First-principles data

[one-shot HSE06 on r²SCAN+rVV10 orbitals and geometries] a free-standing (101) film of 6 cation layers cut from tetragonal (P42/nmc) ZrO2, indexed on a 3.6 × 3.6 × 5.2 Å cell, bare, doped with 2 Lu for Zr and 1 O vacancy per 45 Å² cell, dopants in the second cation layer (remark: not checked against measurements): Lu substitution energy, bixbyite-structure Lu2O3 consumed and monoclinic ZrO2 produced = -0.513 eV per Lu